Computed values

LC-ωPBE-D3(BJ)/SMD//B3LYP-D4 predicts that the aqueous cleavage of the Ge-Si bond of GeH2-Si on an edge of a ten-atom cage cut from silicon and capped with H, as on a (100) face, with Si elsewhere (a cluster model of SiGe) by F⁻ (plus 3 explicit H2O, etchant conc. 1 M, proceeding directly with no adduct on a path other than the lowest found) (remark: this method missed its lab check; rough, as a constrained structure stands in for a saddle; ωB97M-V's barriers for Ge and SiGe are far above those from measured etch rates) has a Δ‡G at 25 °C (greatest increase from the reactants or any preceding local minimum) of 178.2 kJ/mol.
LC-ωPBE-D3(BJ)/SMD//B3LYP-D4 predicts that the Ge(OH)3-OSiH3 + HF2⁻ reaction (aqueous, Ge-O cleavage, SiGe oxide cluster model) (4 additional explicit water molecules, 1 M etchant, associative mechanism) (remark: this method missed its lab check) has a Δ‡G at 25 °C (greatest increase from the reactants or any preceding local minimum) of 43.0 kJ/mol and a log10 k (Eyring, per bond, k in s⁻¹, 25 °C, 1 M etchant) of 5.3.
LC-ωPBE-D3(BJ)/SMD//B3LYP-D4 gives the aqueous cleavage of the Si-N bond of Si(OH)3-NHSiH3 (a cluster model of silicon nitride) by HF2⁻ (4 further explicit waters, etchant at 1 mol/L, associative path) (remark: this method missed its lab check; ωB97M-V's Si-N barriers are far below those from measured etch rates) a Δ‡G at 25 °C (greatest increase from the reactants or any preceding local minimum) of 50.6 kJ/mol and a log10 k (Eyring, per bond, k in s⁻¹, 25 °C, 1 M etchant) of 3.9.
r²SCAN-D4/SMD//B3LYP-D4 predicts that the aqueous oxidation of the Ge-Si bond of Ge(SiH3)3-SiH3 (a cluster model of SiGe) by ClO⁻ (3 further explicit waters, etchant at 1 mol/L, multistep oxidation) (remark: this method missed its lab check; only the oxidant's O transfer was searched, and its Cl transfer may be much faster; ωB97M-V's barriers for Ge and SiGe are far above those from measured etch rates) has a Δ‡G at 25 °C (greatest increase from the reactants or any preceding local minimum) of 44.3 kJ/mol and a log10 k (Eyring, per bond, k in s⁻¹, 25 °C, 1 M etchant) of 5.0.
ωB97M-V/SMD//B3LYP-D4 predicts that the aqueous cleavage of the Si-N bond of Si(NH2)2F-NHSiH3 (a cluster model of silicon nitride) by H2PO4⁻ (3 further explicit waters, etchant at 1 mol/L, associative path) (remark: this method missed its lab check; probably overstates the barrier, as another protonated group would leave first; rough, as its top isn't a saddle; B3LYP-D4 and ωB97M-V disagree, so the saddle may be misplaced; ωB97M-V's Si-N barriers are far below those from measured etch rates) has a ΔG‡(25 °C, largest rise from reactants or any earlier minimum, incl. off-path) of 65.4 kJ/mol and a log10 k (Eyring, per bond, k in s⁻¹, 25 °C, 1 M etchant) of 1.3.
ωB97M-V/SMD//B3LYP-D4 predicts that the Ge–Si bond-breaking reaction in the etching of SiGe by aqueous OH⁻ with N(CH3)4⁺, modeled by the GeH2(OH)-SiH3 cluster (+3 explicit H2O, [preassociated etchant] = 1 M, direct path, no adduct, not the lowest found) (remark: this method missed its lab check; ωB97M-V's barriers for Ge and SiGe are far above those from measured etch rates) has a Δ‡G at 25 °C (greatest increase from the reactants or any preceding local minimum) of 84.4 kJ/mol.
LC-ωPBE-D3(BJ)/SMD//B3LYP-D4 gives the oxidation of the Ge–Si bond in the SiGe cluster model Ge(SiH3)F2-SiH3 by HO2⁻ in water (3 further explicit waters, etchant at 1 mol/L, a second alternative to the lowest path found, multistep oxidation) (remark: this method missed its lab check; rough, as a constrained structure stands in for a saddle; ωB97M-V's barriers for Ge and SiGe are far above those from measured etch rates) a Δ‡G at 25 °C (greatest increase from the reactants or any preceding local minimum) of 78.9 kJ/mol.
ωB97M-V/SMD//B3LYP-D4 predicts that the aqueous cleavage of the Sn-O bond of SnF3-OSn(OH)3 (a cluster model of SnO2) by H3PO4 (3 further explicit waters, etchant at 1 mol/L, an alternative to the lowest path found, a path on which the metal first binds the new group) (remark: this method missed its lab check; rough, as a constrained structure stands in for a saddle; the metal has fewer neighbors than in many solids, so may react far more easily than its film; the metal may hold too few waters; ωB97M-V's barriers on metals are below measured ones; forms with a further bridge, which can be much lower, were left out) has a Δ‡G at 25 °C (greatest increase from the reactants or any preceding local minimum) of 73.2 kJ/mol.
r²SCAN-D4/SMD//B3LYP-D4 gives the Zr–O cleavage reaction Zr(OSiH3)2(OH)–OSiH3 + HF + H3O⁺ in water (zirconium silicate cluster model) (explicit solvation by 3 further H2O, 1 mol/L etchant with its constituents already together, a pathway other than the lowest identified, initiated by coordination of the new group to the metal) (remark: this method missed its lab check; the metal has fewer neighbors than in many solids, so may react far more easily than its film; the metal may hold too few waters; ωB97M-V's barriers on metals are below measured ones; forms with a further bridge, which can be much lower, were left out) a Δ‡G at 25 °C (greatest increase from the reactants or any preceding local minimum) of 29.7 kJ/mol.
ωB97M-V/C-PCM//B3LYP-D4 gives the aqueous cleavage of the Si-O bond of Si(OH)3-OSi(NH2)3 (a cluster model of silicon oxynitride) by HF2⁻ (3 further explicit waters, etchant at 1 mol/L, associative path) (remark: this method missed its lab check) a Δ‡G at 25 °C (greatest increase from the reactants or any preceding local minimum) of 42.9 kJ/mol and a log10 k (Eyring, per bond, k in s⁻¹, 25 °C, 1 M etchant) of 5.3.
r²SCAN-D4/SMD//B3LYP-D4 predicts that the Si-Si cleavage reaction between F⁻(aq) and the Si(OH)3-SiH2F cluster model of silicon (3 additional explicit water molecules, 1 M etchant, associative mechanism) (remark: this method missed its lab check) has a Δ‡G at 25 °C (greatest increase from the reactants or any preceding local minimum) of 50.1 kJ/mol and a log10 k (Eyring, per bond, k in s⁻¹, 25 °C, 1 M etchant) of 4.0.
ωB97M-V/C-PCM//B3LYP-D4 predicts that the aqueous oxidation of the Al-P bond of AlCl2(H2O)-PH2 (a cluster model of AlP) by Br2 (3 further explicit waters, etchant at 1 mol/L, multistep oxidation) (remark: this method missed its lab check; rough, as its top isn't a saddle; the metal has fewer neighbors than in many solids, so may react far more easily than its film; the metal may hold too few waters; ωB97M-V's barriers on metals are below measured ones) has a Δ‡G at 25 °C (greatest increase from the reactants or any preceding local minimum) of 5.1 kJ/mol and a log10 k (Eyring, per bond, k in s⁻¹, 25 °C, 1 M etchant) of 11.9.
ωB97M-V/SMD//B3LYP-D4 gives the breaking of the W-O bond in a cluster model of WO3, WO2(OH)-OWO2OH, on reaction with HF2⁻ in the aqueous phase (+3 explicit H₂O, c(etchant) = 1 mol/L, metal first coordinates the entering group, alternative to the most favorable path found) (remark: this method missed its lab check; the metal has fewer neighbors than in many solids, so may react far more easily than its film; the metal may hold too few waters; ωB97M-V's barriers on metals are below measured ones; forms with a further bridge, which can be much lower, were left out) a Δ‡G at 25 °C (greatest increase from the reactants or any preceding local minimum) of 54.1 kJ/mol.
PBE0-D3(BJ)/SMD//B3LYP-D4 predicts that the breaking of the Mo-O bond in a cluster model of MoO3, MoO2(OH)-OMoO2OH, on reaction with OH⁻ in the aqueous phase (1 M etchant, +2 explicit H2O, hydrolytic cleavage) (remark: this method missed its lab check; the metal has fewer neighbors than in many solids, so may react far more easily than its film; the metal may hold too few waters; ωB97M-V's barriers on metals are below measured ones; forms with a further bridge, which can be much lower, were left out) has a Δ‡G at 25 °C (greatest increase from the reactants or any preceding local minimum) of 37.5 kJ/mol and a log10 k (Eyring, per bond, k in s⁻¹, 25 °C, 1 M etchant) of 6.2.
r²SCAN-D4/SMD//B3LYP-D4 gives the Si-O bond-breaking step in wet etching of low-k OSG (modeled by the Si(CH3)2(OH)-OSi(OH)3 cluster) by aqueous F⁻ (3 additional explicit water molecules, 1 M etchant, associative mechanism) (remark: this method missed its lab check) a Δ‡G at 25 °C (greatest increase from the reactants or any preceding local minimum) of 73.0 kJ/mol and a log10 k (Eyring, per bond, k in s⁻¹, 25 °C, 1 M etchant) of 0.0.
r²SCAN-D4/SMD//B3LYP-D4 gives the aqueous cleavage of the Si-O bond of SiF3-OSO2OH (a cluster model of SiO2 in sulfuric acid) by water (helped by H3PO4) (3 additional explicit water molecules, 1 M etchant, associative mechanism) (remark: this method missed its lab check; a lower path may exist) a Δ‡G at 25 °C (greatest increase from the reactants or any preceding local minimum) of 29.7 kJ/mol and a log10 k (Eyring, per bond, k in s⁻¹, 25 °C, 1 M etchant) of 7.6.
r²SCAN-D4/SMD//B3LYP-D4 predicts that the aqueous cleavage of the Ge-O bond of Ge(OGeH3)2(OH)-OGeH3 (a cluster model of GeO2) by HF with H3O⁺ (3 further explicit waters, etchant at 1 mol/L, its parts already together, associative path) (remark: this method missed its lab check) has a Δ‡G at 25 °C (greatest increase from the reactants or any preceding local minimum) of 30.9 kJ/mol and a base-10 logarithm of the per-bond Eyring rate in s⁻¹ at 25 °C and a pre-associated etchant concentration of 1 mol L⁻¹ of 7.4.
LC-ωPBE-D3(BJ)/SMD//B3LYP-D4 gives the aqueous oxidation of the Si-Si bond of Si(OH)3-SiH2PH2 (a cluster model of phosphorus-doped silicon) by H2O2 (3 further explicit waters, etchant at 1 mol/L, multistep oxidation) (remark: this method missed its lab check) a Δ‡G at 25 °C (greatest increase from the reactants or any preceding local minimum) of 126.9 kJ/mol and a log10 k (Eyring, per bond, k in s⁻¹, 25 °C, 1 M etchant) of -9.4.
ωB97M-V/SMD//B3LYP-D4 gives Si–Si bond cleavage by water in the Si cluster model SiF3-SiH2OH in the aqueous phase (competing associative path, not the lowest found, 3 extra explicit waters, pure water) (remark: this method missed its lab check) a Δ‡G at 25 °C (greatest increase from the reactants or any preceding local minimum) of 86.2 kJ/mol.
LC-ωPBE-D3(BJ)/SMD//B3LYP-D4 gives the aqueous cleavage of the Ge-Ge bond of GeH(GeH3)2-GeH3 (a cluster model of germanium) by water (helped by H3PO4) (3 further explicit waters, etchant at 1 mol/L, an alternative to the lowest path found, dissociative path) (remark: this method missed its lab check; rough, as a constrained structure stands in for a saddle; ωB97M-V's barriers for Ge and SiGe are far above those from measured etch rates) a Δ‡G at 25 °C (greatest increase from the reactants or any preceding local minimum) of 183.8 kJ/mol.
ωB97M-V/SMD//B3LYP-D4 gives Ge–Si bond oxidation by aqueous H2O2/HF in the GeH(SiH3)2-SiH3 cluster model of SiGe (cluster + 3 explicit waters, 1 mol dm⁻³ etchant as a preassociated complex, competing non-lowest path, single-step oxidation) (remark: this method missed its lab check; ωB97M-V's barriers for Ge and SiGe are far above those from measured etch rates) a Δ‡G at 25 °C (greatest increase from the reactants or any preceding local minimum) of 130.9 kJ/mol.
LC-ωPBE-D3(BJ)/SMD//B3LYP-D4 gives aqueous-phase Ge–O hydrolysis of Ge(OH)3-OSiH3, a cluster mimicking the oxide on SiGe, with H3O⁺ as the acid (2 additional explicit water molecules, 1 M etchant, associative mechanism) (remark: this method missed its lab check; probably too high, as the hydronium must stay beside the bond) a Δ‡G at 25 °C (greatest increase from the reactants or any preceding local minimum) of 61.6 kJ/mol and a log10 k (Eyring, per bond, k in s⁻¹, 25 °C, 1 M etchant) of 2.0.
ωB97M-V/SMD//B3LYP-D4 gives H3PO4-mediated Si–O bond cleavage of Si(OH)3-OH in water (1 supplementary explicit water, [etchant] 1 mol/L, associative route offered as an alternative to the lowest one found) (remark: this method missed its lab check) a Δ‡G at 25 °C (greatest increase from the reactants or any preceding local minimum) of 59.7 kJ/mol.
r²SCAN-D4/SMD//B3LYP-D4 gives the aqueous oxidation of the Ge-Si bond of Ge(OSiH3)3-SiH3 (a cluster model of SiGe under its native oxide) by peracetic acid (3 further explicit waters, etchant at 1 mol/L, an alternative to the lowest path found, multistep oxidation) (remark: this method missed its lab check; ωB97M-V's barriers for Ge and SiGe are far above those from measured etch rates) a Δ‡G at 25 °C (greatest increase from the reactants or any preceding local minimum) of 64.8 kJ/mol.
LC-ωPBE-D3(BJ)/SMD//B3LYP-D4 predicts that the aqueous cleavage of the Si-Ge bond of SiH2(GeH3)-GeH3 (a cluster model of SiGe) by F⁻ (4 further explicit waters, etchant at 1 mol/L, associative path) (remark: this method missed its lab check; ωB97M-V's barriers for Ge and SiGe are far above those from measured etch rates) has a Δ‡G at 25 °C (greatest increase from the reactants or any preceding local minimum) of 95.1 kJ/mol and a log10 k (Eyring, per bond, k in s⁻¹, 25 °C, 1 M etchant) of -3.9.
LC-ωPBE-D3(BJ)/SMD//B3LYP-D4 gives the aqueous oxidation of the Si-H bond of Si-H on the dimer of a nine-atom cage cut from Si(100) and capped with H (a cluster model of silicon) by H2O2 with HF (3 further explicit waters, etchant at 1 mol/L, its parts already together, one-step oxidation) (remark: this method missed its lab check) a Δ‡G at 25 °C (greatest increase from the reactants or any preceding local minimum) of 158.8 kJ/mol and a base-10 logarithm of the per-bond Eyring rate in s⁻¹ at 25 °C and a pre-associated etchant concentration of 1 mol L⁻¹ of -15.0.
PBE0-D3(BJ)/SMD//B3LYP-D4 gives the Si-H bond of Si(SiH3)2(OH)-H, a model cluster for silicon, oxidized by aqueous peroxyacetic acid in the presence of HF (cluster + 3 explicit waters, 1 mol dm⁻³ etchant as a preassociated complex, competing non-lowest path, single-step oxidation) (remark: this method missed its lab check) a Δ‡G at 25 °C (greatest increase from the reactants or any preceding local minimum) of 98.7 kJ/mol.
LC-ωPBE-D3(BJ)/SMD//B3LYP-D4 gives the HF-mediated cleavage of the Si(CH3)2-O Si-O bond in ring Si(CH3)2O(SiH2O) (low-k organosilicate cluster model), in water (3 additional explicit water molecules, 1 M etchant, associative mechanism) (remark: this method missed its lab check; a structure keeps a stray imaginary mode) a Δ‡G at 25 °C (greatest increase from the reactants or any preceding local minimum) of 38.9 kJ/mol and a log10 k (Eyring, per bond, k in s⁻¹, 25 °C, 1 M etchant) of 6.0.
PBE0-D3(BJ)/SMD//B3LYP-D4 gives HF2⁻-mediated Ge–O bond cleavage in Ge(GeH3)2(OH)–OGeH3 in water, a cluster model of germanium's native oxide (3 additional explicit water molecules, 1 M etchant, associative mechanism) (remark: this method missed its lab check) a Δ‡G at 25 °C (greatest increase from the reactants or any preceding local minimum) of 47.5 kJ/mol and a log10 k (Eyring, per bond, k in s⁻¹, 25 °C, 1 M etchant) of 4.5.
ωB97M-V/SMD//B3LYP-D4 gives the aqueous cleavage of the Zr-O bond of Zr(OH)F2-OZr(OH)3 (a cluster model of ZrO2) by OH⁻ (3 further explicit waters, etchant at 1 mol/L, hydrolysis) (remark: this method missed its lab check; the metal has fewer neighbors than in many solids, so may react far more easily than its film; the metal may hold too few waters; ωB97M-V's barriers on metals are below measured ones; forms with a further bridge, which can be much lower, were left out) a Δ‡G at 25 °C (greatest increase from the reactants or any preceding local minimum) of 62.4 kJ/mol and a log10 k (Eyring, per bond, k in s⁻¹, 25 °C, 1 M etchant) of 1.9.
LC-ωPBE-D3(BJ)/SMD//B3LYP-D4 predicts that the aqueous cleavage of the Si-C bond of SiF3-CH2NH2 (a cluster model of a low-k film, as made or after a plasma) by acid hydrolysis with H3O⁺ (3 further explicit waters, etchant at 1 mol/L, associative path) (remark: this method missed its lab check) has a ΔG‡(25 °C, largest rise from reactants or any earlier minimum, incl. off-path) of 126.8 kJ/mol and a log10 k (Eyring, per bond, k in s⁻¹, 25 °C, 1 M etchant) of -9.4.
PBE0-D3(BJ)/SMD//B3LYP-D4 predicts that aqueous HF-assisted H2O2 oxidation of the Si-H bond of SiH(GeH3)2-H, a cluster model for SiGe (1 mol dm⁻³ preassociated etchant, 3 further water molecules treated explicitly, oxidation in more than one elementary step) (remark: this method missed its lab check) has a Δ‡G at 25 °C (greatest increase from the reactants or any preceding local minimum) of 135.2 kJ/mol and a base-10 logarithm of the per-bond Eyring rate in s⁻¹ at 25 °C and a pre-associated etchant concentration of 1 mol L⁻¹ of -10.9.